DFT results

amorphous phase of In-Ga-Zn-O with 1:3:2 cation stoichiometry, Zn atom (with a share of the trapped electrons; neighbours O at 1.97, 2.04 and 2.13 Å; nearest metal In at 2.57 Å; 2.4 Å from the defect) at interstitial H (charge -1; as a hydroxyl; nearest metals Zn at 2.4 Å, Zn at 2.4 Å, Zn at 2.4 Å, Ga at 2.6 Å and In at 2.7 Å) by LAK on r²SCAN geometries (remark: such values missed their lab check; a learned potential made the glass; metals trap two of the electrons, and in HSE06 such forms are almost never as stable as charge +1; includes a lasting rearrangement of the glass) -> quadrupole coupling C_Q of ⁶⁷Zn 16.4 MHz, field-gradient asymmetry η 0.88